Computed values

Q: What does MS2 give for the (010) surface plane of RuNiGe2 (ruthenium nickel germanide) in Pmn21 (t_film = 11.2 Å)?
A: The WF is 4.52 eV.

Task: estimate the DFT-PBEsol result for a (010) film of calcium magnesium silicide (about 9 Å thick, with lead in place of the outermost magnesium).
Answer: WF 3.49 eV

Task: estimate the DFT-r2SCAN result for the (100) surface plane of PdNiGe (palladium nickel germanide) in Pmn21 (t_film = 3.9 Å).
Answer: WF 4.70 eV

Q: What does DFT-PBE give for the (110) surface of LiNi2Sn in Fm-3m (6.4 Å film)?
A: The WF is 4.12 eV.

Task: estimate the DFT-r2SCAN result for the rutile tungsten dioxide(110) surface in P42/mnm (t_film = 14.0 Å).
Answer: WF 5.28 eV
In experiments on WO2 (P21/c), the work function is 4.95 eV.

Q: What does RPBE give for the (100) surface of FeCoPt in Imm2 (6.6 Å film)?
A: The WF is 4.29 eV.

Q: What does DFT-PBEsol give for the TiGeSi(010) surface in Fdd2 (t_film = 6.5 Å)?
A: The WF is 4.03 eV.

Q: What does DFT-PBEsol give for the (001) surface plane of IrPtSi2 (iridium platinum silicide) in P21/m (t_film = 18.1 Å)?
A: The WF is 4.78 eV.

Q: What does DFT-PBEsol give for the (11-20) surface of CuCrS2 in R3m (5.2 Å film)?
A: The WF is 4.98 eV.

Task: estimate the DFT-r2SCAN result for the (110) surface plane of ScZrCu2 intermetallic in P4/mmm (t_film = 6.8 Å).
Answer: WF 3.66 eV

Q: What does DFT-r2SCAN give for a (111) film of In (about 10 Å thick, with Pb for the outermost In)?
A: The WF is 3.72 eV.

Q: What does rev-vdW-DF2 give for a (010) film of NiTi intermetallic (about 10 Å thick, with palladium in place of the outermost nickel)?
A: The WF is 4.77 eV.

Q: What does DFT-PBEsol give for the LaPt2GeSi(100) surface in P4/nmm (t_film = 8.7 Å)?
A: The WF is 4.10 eV.

Task: estimate the DFT (LDA) result for the C49-titanium disilicide(001) surface (t_film = 10.6 Å).
Answer: WF 4.64 eV
Measurements on TiSi2 (Fddd) find a work function of 3.95 eV.

Q: What does DFT-PBEsol give for a (110) film of copper (about 8 Å thick, with nickel in place of the outermost copper)?
A: The WF is 4.63 eV.

Task: estimate the vdW-DF2 result for the diplatinum silicide(10-10) surface in P-62m (t_film = 22.5 Å).
Answer: WF 5.15 eV
When Pt2Si (I4/mmm) is measured, the work function is 5.6 eV (approximate mid-value of reported values).

Task: estimate the DFT (LDA) result for the (100) surface plane of ThPd2Si2 (thorium palladium silicide) in I4/mmm (t_film = 10.4 Å).
Answer: WF 4.35 eV

Q: What does DFT-PBE give for the (100) surface of rutile VO2 in P42/mnm (11.5 Å film)?
A: The WF is 5.81 eV.
When VO2 (P21/c) is measured, the work function is 4.81 eV.

Q: What does DFT-PBE give for the (10-10) surface of TlSe in P63/mmc (17.9 Å film)?
A: The WF is 4.82 eV.

Q: What does optB88-vdW give for the (100) surface plane of CoNiAl2 intermetallic in P21 (t_film = 9.1 Å)?
A: The WF is 4.49 eV.

Q: What does DFT (LDA) give for a sheet of TaMoS4 (tantalum molybdenum sulfide) in C2/m (layer count 2)?
A: The WF is 6.31 eV.

Task: estimate the DFT-PBE result for the CaF2-type AuIn2(111) surface (t_film = 3.9 Å) (remark: doubtful: the k-mesh, or the interpolation on it, may be too coarse).
Answer: WF 3.75 eV

Q: What does r2SCAN+SOC give for the (101) surface plane of Na2Au intermetallic in I4/mcm (t_film = 6.5 Å)?
A: The WF is 2.60 eV.

Task: estimate the DFT (LDA) result for the Ta2NbCN2(010) surface in Amm2 (t_film = 13.8 Å).
Answer: WF 4.49 eV

Q: What does DFT-PBEsol give for the (110) surface plane of VAuZn2 intermetallic in P4/mmm (t_film = 3.9 Å)?
A: The WF is 4.47 eV.

Q: What does DFT-PBEsol give for the (010) surface plane of TiPdSi2 (titanium palladium silicide) in P21/m (t_film = 5.3 Å)?
A: The WF is 4.43 eV.

Task: estimate the revPBE result for a sheet of B2CTe (remark: doubtful).
Answer: WF 2.63 eV

Task: estimate the DFT-PBE result for the (10-10) surface plane of SrAs (strontium arsenide) in P-62m (t_film = 7.1 Å).
Answer: WF 2.27 eV

Task: estimate the DFT-r2SCAN result for the AlB2-type niobium diboride(10-11) surface in P6/mmm (t_film = 8.3 Å).
Answer: WF 4.25 eV
Experimentally, NbB2 (P6/mmm) has a work function of 3.65 eV (probably effective work function, type uncertain, thermionic emission).

Q: What does DFT-PBEsol give for the (10-10) surface plane of Ta2WN3 (tantalum tungsten nitride) in P-62m (t_film = 8.9 Å)?
A: The WF is 4.67 eV.

Task: estimate the DFT-PBEsol result for the (001) surface plane of AuCuAl2 intermetallic in P21/m (t_film = 6.3 Å).
Answer: WF 4.75 eV

Task: estimate the DFT-PBEsol result for a sheet of TaWS4 (tantalum tungsten sulfide).
Answer: WF 5.85 eV